| formula | system | theory | closest Ni-Mo separation at the solute atom [angstrom] | Bader charge on the Ni solute atom [e] | site volume of the Ni solute from Voronoi tessellation [Å³] |
|---|---|---|---|---|---|
| Ni at the Σ5 (001) twist GB in bcc Mo | site of lowest segregation energy, one solute atom per 0.99 nm² | DFT (r2SCAN) | 2.50 | -0.64 | 14.6 |